First-principles data

YSc3GaN5 (space group R3m) by GGA-PBEsol → Hill shear modulus 114.6 GPa, VRH Young's modulus 289.3 GPa, C11 382.1 GPa, C12 127.3 GPa, C13 99.72 GPa
CaLa2TiO6 (space group C2/m) by MACE-MPA-0+D3(BJ) (machine-learned potential) → Hill shear modulus 54.74 GPa, VRH Young's modulus 145.1 GPa, Voigt-Reuss-Hill Poisson ratio ν_VRH 0.326, longitudinal sound speed in the polycrystalline material 6.112 km s⁻¹, isotropic aggregate VS 3.109 km s⁻¹, Debye temperature from elastic constants 435.2 K
fluorite-type CoSi2 (space group Fm-3m) by PET-OMAD-S (machine-learned potential) → Hill shear modulus 83.91 GPa, VRH Young's modulus 220.1 GPa, C11 278.6 GPa, C12 152.8 GPa, C44 101.8 GPa, Voigt-Reuss-Hill Poisson ratio ν_VRH 0.312 [expt.: Young's modulus = 160 GPa, C11 = 225 GPa (single crystal, 298 K, ultrasonic), C12 = 138 GPa (single crystal, 298 K, ultrasonic), C44 = 84 GPa (single crystal, 298 K, ultrasonic)]
Ba2AuO2F (space group R-3m) by GGA-PBEsol → Hill shear modulus 11.07 GPa, VRH Young's modulus 30.85 GPa, C11 81.09 GPa, C12 57.09 GPa, C13 39.57 GPa
AlGa3SnAs2Se (space group Cm) by PET-MAD-S 1.6 (machine-learned potential) → Hill shear modulus 32.39 GPa, VRH Young's modulus 80.36 GPa, highest phonon frequency at q = 0 for the cell used in the calculation 342.0 cm-1, ΔH_mix relative to Ga4SnAs2Se (I-42m) and Al4SnAs2Se (I-42m) 0.493 meV atom⁻¹, Voigt-Reuss-Hill Poisson ratio ν_VRH 0.241, longitudinal sound speed in the polycrystalline material 4.410 km s⁻¹
ZrGe2C3 (space group Imm2) by PET-OMat-S (machine-learned potential) → Hill shear modulus 59.46 GPa, VRH Young's modulus 157.1 GPa, Voigt-Reuss-Hill Poisson ratio ν_VRH 0.321, longitudinal sound speed in the polycrystalline material 6.400 km s⁻¹, isotropic aggregate VS 3.285 km s⁻¹, Debye temperature from elastic constants 457.9 K
Y4ZnSi3 (space group P4/mmm) by PET-OMat-S (machine-learned potential) → Hill shear modulus 18.93 GPa, VRH Young's modulus 52.05 GPa, C11 93.36 GPa, C12 45.62 GPa, C13 62.85 GPa, C33 100.5 GPa
ZnHg5Se4Te2 (space group P3m1) by optPBE-vdW → Hill shear modulus 10.59 GPa, VRH Young's modulus 29.12 GPa, C11 51.07 GPa, C12 34.26 GPa, C13 27.40 GPa, C33 69.57 GPa
Mn4CN (space group Fdd2) by PET-OMat-S (machine-learned potential) → Hill shear modulus 92.09 GPa, VRH Young's modulus 225.7 GPa, highest phonon frequency at q = 0 for the cell used in the calculation 673.8 cm-1, ΔH_mix relative to Mn2N (Pnnm) and Mn2C (Pnnm) 1.138 meV atom⁻¹, Voigt-Reuss-Hill Poisson ratio ν_VRH 0.226, longitudinal sound speed in the polycrystalline material 6.112 km s⁻¹
Hf2SiS6 (space group P-31m) by PET-MAD-S 1.6+D3(BJ) (machine-learned potential) → Hill shear modulus 17.71 GPa, VRH Young's modulus 44.86 GPa, highest phonon frequency at q = 0 for the cell used in the calculation 393.7 cm-1, ΔH_mix relative to SiS2 (P-3m1) and HfS2 (P-3m1) 84.80 meV atom⁻¹, Voigt-Reuss-Hill Poisson ratio ν_VRH 0.267
MgNb2B6 (space group P6/mmm) by PET-OMat-S (machine-learned potential) → Hill shear modulus 190.1 GPa, VRH Young's modulus 441.6 GPa, C11 506.9 GPa, C12 54.91 GPa, C13 123.5 GPa, C33 350.8 GPa
Zr3Pt2PdZn3 (space group P-62m) by PET-OMAD-S (machine-learned potential) → Hill shear modulus 55.77 GPa, VRH Young's modulus 148.2 GPa, C11 223.5 GPa, C12 116.6 GPa, C13 116.1 GPa, C33 166.5 GPa